Calculated properties

copper arsenide Cu₅As (Cmmm) by r²SCAN -> interband part of Im ε(ω) at a photon energy of 0.5 eV 60, interband part of Im ε(ω) at a photon energy of 0.75 eV 33, interband part of Im ε(ω) at a photon energy of 1 eV 24, interband part of Im ε(ω) at a photon energy of 1.25 eV 19, interband part of Im ε(ω) at a photon energy of 1.5 eV 15, interband part of Im ε(ω) at a photon energy of 2 eV 13
calcium platinum silicide CaPtSi₃ (I4mm) by r²SCAN -> L* 74, colour parameter a* 7, yellowness (b*) -2, CIELAB chroma C* 8
C₂H₅KN₃O₃PS₂ (P1̄) by r2SCAN+rVV10 -> stiffness coefficient c45 -1.3 GPa, stiffness coefficient c46 -1.6 GPa, stiffness coefficient c56 1.1 GPa
lithium bismuth tungsten oxide Li₂BiWO₆ (R3) by r²SCAN -> density of states at the Fermi energy including spin-orbit interaction 0.22 per eV per atom